Computed values

SrCoGe3 in I4mm / the RPA on the rivals' mixture (on r²SCAN's orbitals) / ΔE_RPA relative to the competing phase mixture: 23 meV/atom
HfZr4N6 in C2/m / the RPA on the rivals' mixture (on r²SCAN's orbitals) / ΔE_RPA relative to the competing phase mixture: 36 meV/atom
HfTe3 in P21/m / the RPA on the rivals' mixture (on r²SCAN's orbitals) / ΔE_RPA relative to the competing phase mixture: 19 meV/atom
Ba2Hf3O8 in C2/m / the RPA on the rivals' mixture (on r²SCAN's orbitals) / ΔE_RPA relative to the competing phase mixture: 116 meV/atom